First-principles data

[r²SCAN] In (space group I4/mmm): density ρ = 7.250 g/cm3, mean NN distance = 3.281 angstrom, average distance between In and its 12 nearest neighbours = 3.349 angstrom [experiment: density 7.289 g/cm³ (293 K)]